{"formula": "CaScNi₂Al₄", "sg": "Amm2, #38", "xc": "DFT-r2SCAN", "Sc 3d electron count per atom (filled states)": 1.8, "normalized first moment of the occupied Sc 3d projected density of states about EF [eV]": -1.80, "Ni 3d electron count per atom (filled states)": 8.9, "normalized first moment of the occupied Ni 3d projected density of states about EF [eV]": -2.16, "Al 3p electron count per atom (filled states)": 2.5, "normalized first moment of the occupied Al 3p projected density of states about EF [eV]": -2.89}
{"formula": "Zr₂Cu₂Sn", "sg": "P4/mbm, #127", "xc": "DFT-r2SCAN", "Zr 4d electron count per atom (filled states)": 3.1, "normalized first moment of the occupied Zr 4d projected density of states about EF [eV]": -2.09, "Cu 3d electron count per atom (filled states)": 9.6, "normalized first moment of the occupied Cu 3d projected density of states about EF [eV]": -3.67, "Sn 5s electron count per atom (filled states)": 1.4, "normalized first moment of the occupied Sn 5s projected density of states about EF [eV]": -8.35}